With r2SCAN on HSE06 geometries, we obtain for the complex formed by a Mg substitutional on Al and a Be substitutional on Al in wurtzite aluminum nitride (space group P6₃mc) (charge 0, spin 1, about C1 symmetry, nucleus: Al with 4 N at 1.83 to 1.89 Å, 1.89 Å from the atom with the most spin) (remark: the sign means little, as η is near 1) a quadrupole coupling eQVzz/h of ²⁷Al of 4.91 MHz.